We ran r²SCAN on Ga (space group P42/mnm) and found that its calculated band gap is 0.0 eV. Experimentally, Ga (phase not stated) has a band gap of 0 eV (a metal, no gap).
When Ge2S7Sb2 (100) (space group Fdd2) is calculated with r²SCAN, the surface energy is 0.2 J/m².
We ran r²SCAN+rVV10 on CdGaInP4Sn (space group P222) (temperature: 300) and found that its lattice thermal conductivity along c at 300 K by the Boltzmann equation in r2SCAN is 26.53 W/(m K).
When AgGa5S8 (space group P-42m) is calculated with derived from AMSET without the carriers' screening of phonons (r²SCAN's bands fitted to HSE06's, with spin-orbit coupling), and from the phonons' Boltzmann equation (r²SCAN), the peak figure of merit with holes at 600 K for the lattice scaled from 300 K is 0.24.
We ran HSE06 on F4K2O2Os (space group I4/mmm) and found that its calculated least direct gap is 3.13 eV.
We ran r²SCAN+rVV10 on Zn2AuInTe4 (space group I-4) and found that its volume is 30 Å³ per atom.
We ran HSE06 on O2SnZn (space group Pnnm) (carriers: electrons) and found that its electron mass in HSE06, in the lightest direction is 0.28 mₑ, its electron mass in HSE06, in the heaviest direction is 0.45 mₑ, its assured density-of-states mass of the electrons in HSE06 is 0.59 mₑ, its complexity factor of the electrons in HSE06 is 2.1, its assured complexity factor of the electrons in HSE06 is 2 and its least vertical distance from the electrons' band to the next, near its edge, in HSE06 is 0.04 eV.
We ran r²SCAN on Ir2Pa2Sn (space group P4/mbm) and found that its volume is 21 Å³ per atom.
When Al6Co5Fe5Si4 (space group I-4) is calculated with r²SCAN, the formation energy is -0.4 eV per atom.
We ran HSE06 on GaIn3LiP3STe (space group P2) and found that its calculated least direct gap is 1.85 eV.
We ran r²SCAN on O3PbRa (space group Pm-3m) and found that its volume is 16 Å³ per atom.
We ran r²SCAN on MnNi6Cu (space group Fm-3m) and found that its largest atomic moment is 3.49 μB, its magnetisation is 0.96 T, its size of the spin polarisation at Fermi level is 65 % and its lead of parallel spins over the best other order is 17 meV per magnetic atom.
We ran r²SCAN on Bi2K3O12V3 (space group C2/c) and found that its density is 4.62 g/cm³, its energy above competing phases is -22 meV/atom and its cohesive energy is 5.05 eV/atom.
We ran HSE06 on O4SeTe (space group Ima2) and found that its magnetic moment is 0.0 μB per atom.
When the (10-10) surface of BaRh3Ge2 (space group P6/mmm) is calculated with r²SCAN, the work function is 2.5 eV.
We ran r²SCAN with the coupling to phonons on As6Mg4Pd6Rh (space group Im-3m) (spin-orbit: if heavy) and found that its Sommerfeld coefficient γ in r2SCAN, with any correction for spin-orbit coupling is 20.99 mJ/(mol K²).